First-principles data

Ag₂MgSiSe₄ in I-42m, #121, neutral point defect V(Se), Se-rich chemical potentials; r2SCAN; E_f: 2.33 eV
MnP₄O₁₁ in P-1, #2, neutral point defect V(O), O-rich chemical potentials; r²SCAN+U; E_f: 3.77 eV
orthorhombic LaFeO3 in Pnma, neutral O vacancy, O-rich; r2SCAN; E_f: 4.92 eV
LaRh₃Ga₂ in P6/mmm, #191, neutral point defect V(La), La-rich chemical potentials; r2SCAN; E_f: 4.30 eV
FeIr₇ in Fm-3m, #225, neutral point defect V(Fe), Fe-rich chemical potentials; r2SCAN; E_f: 2.01 eV
Rh₂HfIn in I4/mmm, #139, neutral point defect V(In), In-rich chemical potentials; r2SCAN; E_f: 2.62 eV
double perovskite La₂NiMnO₆ in P2₁/c, #14, neutral point defect V(O), O-rich chemical potentials; r²SCAN+U; E_f: 4.18 eV
B-site ordered inverse spinel NiFe₂O₄ in P4₁22, #91, neutral point defect V(O), O-rich chemical potentials; r²SCAN+U; E_f: 4.21 eV
zinc-blende CdS in F-43m, neutral Cd vacancy, Cd-rich; r²SCAN+rVV10; E_f: 4.39 eV
Tm₂AlTe in Cmcm, #63, neutral point defect V(Al), Al-rich chemical potentials; r2SCAN; E_f: 2.54 eV
Al₅C₃N in P6₃mc, #186, neutral point defect V(N), N-rich chemical potentials; r2SCAN; E_f: 5.18 eV
Cs₃Fe₂F₉ in P6₃/mmc, #194, neutral point defect V(Fe), Fe-rich chemical potentials; r²SCAN+U; E_f: 10.80 eV